First-principles data

| Compound | Symmetry | Functional | N(EF) with SOC [per eV per atom] |
|---|---|---|---|
| Au2Pd3Mn3 | Cmmm, #65 | r²SCAN | 0.21 |